Calculated properties

CoIn3(111) surface (P42/mnm) by RPBE (remark: relaxed again to a volume 9% larger than its try's) -> adsorption energy of CO by RPBE -1.85 eV, adsorption energy of COOH by RPBE -0.78 eV, adsorption energy of CO less that of COOH by RPBE -1.06 eV
Sr2PdGa(0001) surface (R3m) by RPBE -> adsorption energy of CO by RPBE -0.44 eV
Ag4ZnGa (Pnma) by RPBE (remark: relaxed again to a volume 8% larger than its try's) -> adsorption energy of CO by RPBE -0.10 eV, adsorption energy of COOH by RPBE 0.22 eV, adsorption energy of CO less that of COOH by RPBE -0.32 eV
La3Pd4 (R-3) by RPBE (remark: −0.75 eV and −1.06 eV on other faces) -> adsorption energy of CO by RPBE -1.12 eV